With PBEsol, we obtain for SnGeSeTe (Cm) a minimum nearest-neighbour distance of 2.749 Å.
Calculations on ScB2N3 (C2/m) with PBE yield a minimum nearest-neighbour distance of 1.437 Å.
Calculations on In2SbBi (P2_1/m) with PBEsol yield a minimum nearest-neighbour distance of 3.017 Å.
Calculations on the rubidium potassium lanthanum telluride RbKLa2Te4 (C2/m) with PBE yield a minimum nearest-neighbour distance of 3.248 Å.
Calculations on SnGe3Se2Te2 (Cm) with PBEsol yield a minimum nearest-neighbour distance of 2.611 Å.
Calculations on the Fe-Co-Pd compound FeCo2Pd2 (C2/m) with PBEsol yield a minimum nearest-neighbour distance of 2.404 Å.
Calculations on the Nb-Mo compound Nb2Mo3 (C2/m) with PBE yield a minimum nearest-neighbour distance of 2.754 Å.
With PBEsol, we obtain for the Co-Pd compound Co3Pd2 (C2/m) a minimum nearest-neighbour distance of 2.465 Å.
Calculations on the W-Mo compound W3Mo2 (C2/m) with PBEsol yield a minimum nearest-neighbour distance of 2.716 Å.
With PBE, we obtain for the Ni-Cd-Sn compound Ni3Cd2Sn2 (C2/m) a minimum nearest-neighbour distance of 2.541 Å.
Calculations on Ga3Al2P5 (Cm) with LDA yield a minimum nearest-neighbour distance of 2.337 Å.
With PBE, we obtain for the hafnium titanium silicide HfTiSi4 (C2/m) a minimum nearest-neighbour distance of 2.366 Å.
With PBE, we obtain for the niobium tungsten silicide NbW2Si6 (C2/m) a minimum nearest-neighbour distance of 2.634 Å.
Calculations on monoclinic CuF2 with PBE yield a minimum nearest-neighbour distance of 1.926 Å.
Calculations on the cadmium zinc sulfide Cd2ZnS3 (C2) with PBEsol yield a minimum nearest-neighbour distance of 2.330 Å.
Calculations on ZnHg2SSe2 (Cm) with PBE yield a minimum nearest-neighbour distance of 2.346 Å.